Within BEEF-vdW, Hf3ZrC2N2 [Pmm2] is found to have a volume of 12.3 Å^3/atom.
Sr4S3Se [P4/mmm] (at 0.5 GPa) was studied in r2SCAN+D4, where its ε(0) equals 10.3.
Within DFT-PBEsol, Sr$_{5}$Mg [P-62m, #189] (in the Ca$_{5}$Mg lattice) (remark: doubtful: the average over energy may be far from the value at the Fermi level itself, and can even change the other way) is found to have a DOS within ~0.2 eV of E$_{F}$ of 0.911 states/eV per atom.
Within N12, MgDyAlPb$_{2}$ [P3m1, #156] is found to have a total magnetic moment per atom of 0.88 μ_B/atom.
Within DFT-HSE06, HgTl2SnBr4 [C2/m] is found to have a calculated energy gap of 1.94 eV.
Within DFT-r2SCAN, NbAg$_{4}$ [I4/m, #87] (in the NbPd$_{4}$ lattice) is found to have an average nearest-neighbor distance of 2.753 Å and a mean Ag-site bond distance (CN = 12) of 2.784 Å.
Li$_{2}$NaAuO [P4/mmm, #123] was studied in DFT-HSE06, where its volume equals 14.7 Å^3/atom.
Sc2SbAsSe6 [Pm] was studied in DFT-PBEsol, where its longitudinal wave speed c$_{L}$ in a polycrystal equals 3.450 km/s, its v$_{t}$ (polycrystal) equals 1.922 km/s and its Debye temperature Θ$_{D}$ from the average sound velocity equals 218.0 K.
YInI$_{4}$ [C2/m, #12] was studied in rev-vdW-DF2 (remark: doubtful: it includes the strain energy of another functional's geometry), where its ΔE$_{f}$ equals -1.38 eV atom⁻¹.
Rb2HfBrI5 [I4mm] was studied in DFT-r2SCAN, where its D$_{calc}$ equals 4.595 g/cm^3, its average nearest-neighbor distance equals 3.061 Å, its cell length a equals 8.262 Å, its cell parameter along the c axis equals 11.26 Å and its mean Rb-site bond distance (CN = 12) equals 4.083 Å.
Within N12, BaSrMo2O8 [Pm] (+1.6% biaxial strain in the (100) plane) is found to have a volume of 16.5 Å^3/atom.
Within DFT-r2SCAN, AuAg$_{2}$Sn [P3m1, #156] is found to have a DOS within ~0.2 eV of E$_{F}$ of 0.301 states/eV per atom, an average Fermi velocity of 11.13 10⁵ m/s, a second-order elastic constant C$_{11}$ of 101.2 GPa, a second-order elastic constant C$_{12}$ of 79.68 GPa, a second-order elastic constant C$_{13}$ of 68.91 GPa and a second-order elastic constant C$_{33}$ of 122.5 GPa.